DFT results

At the r²SCAN+rVV10 and r²SCAN level, cesium nonachlorodibismuthate (Cs3Bi2Cl9) [P-3m1, #164] shows a ν of the strongest IR band of 189 cm⁻¹, an IR intensity of the most intense mode of 1327 km/mol, a ΣI_IR of 2663 km/mol and a highest LO frequency of the IR-active modes of 290 cm⁻¹.
At the r²SCAN+rVV10 and r²SCAN level, silver indium gallium selenide (AgIn4GaSe8) [P-42m, #111] shows a ν of the strongest IR band of 219 cm⁻¹, an IR intensity of the most intense mode of 705 km/mol, a ΣI_IR of 2345 km/mol and a highest LO frequency of the IR-active modes of 254 cm⁻¹.
At the DFT (r2SCAN) level, glycine sodium nitrate (Na(C2H5O2N)(NO3)) [Cc, #9] shows a ν of the strongest IR band of 2957 cm⁻¹, an IR intensity of the most intense mode of 1745 km/mol, a ΣI_IR of 8233 km/mol and a highest LO frequency of the IR-active modes of 3428 cm⁻¹.
At the DFT (r2SCAN) level, NaScAs2O7 [C2] shows a ν of the strongest IR band of 851 cm⁻¹, an IR intensity of the most intense mode of 1517 km/mol, a ΣI_IR of 8128 km/mol and a highest LO frequency of the IR-active modes of 974 cm⁻¹.